* gaseous SnF3(NH2)⁻, doublet, anion of: amidotrifluorotin: ωB97X-D3(BJ) shortest Sn-F distance (center to ligand) 1.962 Å, longest Sn-F distance (center to ligand) 2.043 Å, Sn-N distance 2.046 Å, smallest F-Sn-F angle 95 degrees, largest F-Sn-F angle 167 degrees, smallest F-Sn-N angle 92 degrees
* gaseous SnF4(thf)⁺, doublet, in loosely held pieces, cation of: tetrafluoro(tetrahydrofuran)tin: ωB97X-D3(BJ) shortest Sn-F distance 1.865 Å, Sn-O distance 4.247 Å